orthorhombic MgPbS2 (space group Pmmn), (010) surface plane, d_slab = 14.2 Å by PBE (remark: doubtful: it includes the strain energy of another functional's geometry) -> surface energy 0.2 J/m2
orthorhombic ordered PtGe0.5Si0.5 (space group Pmn21), (100) surface plane, d_slab = 3.6 Å by PBE (remark: doubtful: it includes the strain energy of another functional's geometry) -> surface energy 0.8 J/m2
C54-titanium disilicide, (001) surface plane, d_slab = 10.7 Å by WC (remark: doubtful: it includes the strain energy of another functional's geometry) -> surface energy 2.1 J/m2
orthorhombic zinc silicon nitride (space group Pna21), (100) surface plane, d_slab = 10.5 Å by PBEsol -> surface energy 2.1 J/m2
ScVAlAs (space group Pmn21), (100) surface, 5.6 Å film by PBEsol -> surface energy 1.3 J/m2
orthorhombic Ge2PbSi (space group Pmn21), (100) surface plane, d_slab = 10.5 Å by r2SCAN+SOC (remark: doubtful: it includes the strain energy of another functional's geometry) -> surface energy 0.8 J/m2
trigonal N2NbTi (space group P-3m1), (10-10) surface plane, d_slab = 5.0 Å by PBEsol -> surface energy 2.0 J/m2
orthorhombic MoW5 (space group Cmmm), (010) surface plane, d_slab = 20.2 Å by LDA (remark: doubtful: it includes the strain energy of another functional's geometry) -> surface energy 3.9 J/m2
tetragonal Pt2Si2Th (space group P4/nmm), (100) surface plane, d_slab = 6.4 Å by PBEsol -> surface energy 1.7 J/m2
monoclinic GaInS3 (space group Cc), (010) surface plane, d_slab = 13.3 Å by rSCAN (remark: doubtful: it includes the strain energy of another functional's geometry) -> surface energy 0.5 J/m2
alpha-bismuth, (11-20) surface plane, d_slab = 9.2 Å by WC -> surface energy 0.5 J/m2; vs lab value: Bi (phase not stated): mean surface energy 0.55 J/m² (523 K)
magnesia (MgO), (110) surface plane, d_slab = 6.0 Å by PBEsol (remark: doubtful: it includes the strain energy of another functional's geometry) -> surface energy 2.3 J/m2; vs lab value: MgO (Fm-3m): mean surface energy 1 J/m² (298 K)
W3Ge2Si4 (space group C2/m), (010) surface, 6.9 Å film by PBEsol -> surface energy 2.3 J/m2
trigonal AlGa2N3 (space group P-3m1), (10-10) surface plane, d_slab = 10.3 Å by WC (remark: doubtful: it includes the strain energy of another functional's geometry) -> surface energy 3.0 J/m2
HfO2 (space group P42/nmc), (100) surface, 10.8 Å film by r²SCAN (remark: doubtful: it includes the strain energy of another functional's geometry) -> surface energy 1.3 J/m2
tetragonal ordered Zr0.2Ti0.8N (space group I4/m), (001) surface plane, d_slab = 8.6 Å by CHGNet 0.3.0 (machine-learned potential) -> surface energy 0.7 J/m2
FeCoNi (space group C2/m), (100) surface, 18.1 Å film by PBEsol -> surface energy 2.3 J/m2
tetragonal CHf2N (space group P4/mmm), (110) surface plane, d_slab = 9.1 Å by SevenNet-l3i5 (machine-learned potential) -> surface energy 1.6 J/m2
rhombohedral As3Ga2In3P2 (space group R3m), (11-20) surface plane, d_slab = 4.1 Å by PBEsol -> surface energy 0.5 J/m2
rhombohedral BiNaSSe (space group R3m), (11-20) surface plane, d_slab = 4.1 Å by PET-OMat-S (machine-learned potential) -> surface energy 0.2 J/m2
tetragonal Nb2PtRu (space group P4/mmm), (110) surface plane, d_slab = 6.0 Å by r²SCAN -> surface energy 2.4 J/m2
InGaZnO4 (space group R3m), (11-20) surface, 8.2 Å film by vdW-DF-cx -> surface energy 1.3 J/m2
HfTiO4 (space group P21212), (010) surface, 7.6 Å film by PBEsol -> surface energy 1.4 J/m2
Ruddlesden-Popper barium orthoplumbate, (001) surface plane, d_slab = 13.4 Å by PBE -> surface energy 0.5 J/m2